Formula  Symmetry  Theory  Shortest Cu–neighbor distance in the first coordination shell [Å]  Maximum distance from Cu to its first-shell neighbors [Å]
Sn<sub>6</sub>Cu<sub>5</sub>Au  C2/m  DFT-PBEsol  2.483  2.761
CuAu<sub>3</sub>Re  C2/c  DFT-PBEsol  2.701  2.979